DFT results

Compound & Space group & Method & Remark & Result \\
\hline
K4Ag3SnF14 & R-3m & DFT-r2SCAN & - & maximum atomic magnetic moment μ$_{max}$ 0.48 μB; spontaneous magnetization 0.00 T; energy of the lowest non-ferromagnetic order relative to the ferromagnetic state -57 meV per magnetic atom \\
Nb3V2Ge & C2/m & DFT-r2SCAN & the magnetic order is undecided & maximum atomic magnetic moment μ$_{max}$ 0.53 μB; spontaneous magnetization 0.00 T; magnitude of the spin polarisation P at the Fermi energy 0.00 %; energy of the lowest non-ferromagnetic order relative to the ferromagnetic state -3 meV per magnetic atom \\
NiY$_2$SrO$_5$ & Cmcm, no. 63 & r2SCAN+U & the magnetic order is undecided & maximum atomic magnetic moment μ$_{max}$ 1.69 μB; spontaneous magnetization 0.00 T; energy of the lowest non-ferromagnetic order relative to the ferromagnetic state 0.0 meV per magnetic atom \\
FeCo$_2$CuO$_5$ & P2$_1$/m, no. 11 & r2SCAN+U & - & maximum atomic magnetic moment μ$_{max}$ 3.98 μB; spontaneous magnetization 0.00 T; energy of the lowest non-ferromagnetic order relative to the ferromagnetic state -153 meV per magnetic atom \\
CoFeP & P$\bar{6}$2m, no. 189 & OFR2 & - & maximum atomic magnetic moment μ$_{max}$ 1.86 μB; spontaneous magnetization 0.77 T; magnitude of the spin polarisation P at the Fermi energy 46 %; energy of the lowest non-ferromagnetic order relative to the ferromagnetic state 51 meV per magnetic atom \\
Sc2MgFe & I4/mmm & DFT-r2SCAN & - & maximum atomic magnetic moment μ$_{max}$ 2.73 μB; spontaneous magnetization 0.20 T; magnitude of the spin polarisation P at the Fermi energy 3 %; energy of the lowest non-ferromagnetic order relative to the ferromagnetic state 19 meV per magnetic atom \\
AcMnGa3 & Pm-3m & SCAN & - & maximum atomic magnetic moment μ$_{max}$ 2.32 μB; spontaneous magnetization 0.00 T; magnitude of the spin polarisation P at the Fermi energy 0.00 %; energy of the lowest non-ferromagnetic order relative to the ferromagnetic state -264 meV per magnetic atom \\
Hf4Mn3Co2Ga3 & C2/m & DFT-r2SCAN & - & maximum atomic magnetic moment μ$_{max}$ 3.03 μB; spontaneous magnetization 0.22 T; magnitude of the spin polarisation P at the Fermi energy 9 %; energy of the lowest non-ferromagnetic order relative to the ferromagnetic state -52 meV per magnetic atom \\
SmCrO3 & Pnma & DFT-r2SCAN & 4f moments left out & maximum atomic magnetic moment μ$_{max}$ 2.34 μB; spontaneous magnetization 0.00 T; energy of the lowest non-ferromagnetic order relative to the ferromagnetic state -48 meV per magnetic atom \\
Rh$_4$FeCu$_3$O$_9$ & P$\bar{6}$m2, no. 187 & r2SCAN+U+rVV10 & the magnetic order is undecided & maximum atomic magnetic moment μ$_{max}$ 3.69 μB; spontaneous magnetization 0.10 T \\
Ge2TcO6 & Pbcn & DFT-HSE06 & - & maximum atomic magnetic moment μ$_{max}$ 1.70 μB; spontaneous magnetization 0.00 T; energy of the lowest non-ferromagnetic order relative to the ferromagnetic state -80 meV per magnetic atom \\
BaFe2GeSe6 & P-1 & DFT-r2SCAN & - & maximum atomic magnetic moment μ$_{max}$ 3.42 μB; spontaneous magnetization 0.00 T; magnitude of the spin polarisation P at the Fermi energy 0.00 %; energy of the lowest non-ferromagnetic order relative to the ferromagnetic state -438 meV per magnetic atom \\